Computed values

Compound & Space group & System & Theory & Remark & Formation energy [eV] \\
\hline
C14 Be₂W & - & neutral beryllium-on-tungsten antisite defect, tungsten-rich, 36 atoms/cell & DFT (LDA) & doubtful: it includes the strain energy of another functional's geometry & 2.89 \\
Na₂MnZrSe₄ & P2/m, #10 & neutral zirconium-on-manganese antisite defect, 32-atom cell, μi = μi(pure element) & DFT (r2SCAN) & not the ground state & -1.42 \\